Computed values

[r²SCAN+D3(BJ)] CaH4KRb (space group I4mm, #107): lowest zone-centre optic mode frequency (negative when imaginary) = 70.26 cm^-1, direction-averaged optical dielectric constant = 2.780, directionally averaged long-wavelength refractive index = 1.667, extraordinary minus ordinary refractive index = -0.012
[DFT (PBEsol)] Cu2Sb-type MnAlGe (space group P4/nmm), at 20 GPa: lowest zone-centre optic mode frequency (negative when imaginary) = 142.1 cm^-1
[DFT (PBEsol)] Hg3S2Te (space group P6_3mc, #186): lowest zone-centre optic mode frequency (negative when imaginary) = 11.73 cm^-1
[DFT (PBEsol)] WC-type MoP, sheared by +3.6% between the [11-20] and [0001] axes: lowest zone-centre optic mode frequency (negative when imaginary) = 378.5 cm^-1
[Stillinger-Weber (force field)] Cd6S3SeTe2 (space group C2, #5), sheared by +1.2% between the [100] and [010] axes: lowest zone-centre optic mode frequency (negative when imaginary) = 76.60 cm^-1
[HSE06 hybrid DFT] GaPPt5 (space group P4/mmm, #123): lowest zone-centre optic mode frequency (negative when imaginary) = 59.29 cm^-1
[r²SCAN+D3(BJ)] Al2Ge4O11 (space group P-1, #2): lowest zone-centre optic mode frequency (negative when imaginary) = 67.48 cm^-1, direction-averaged optical dielectric constant = 2.760, directionally averaged long-wavelength refractive index = 1.661
[HSE06 hybrid DFT] CdS3TeZn3 (space group Cm, #8), uniaxial [100] strain of +3%, laterally clamped: lowest zone-centre optic mode frequency (negative when imaginary) = 40.58 cm^-1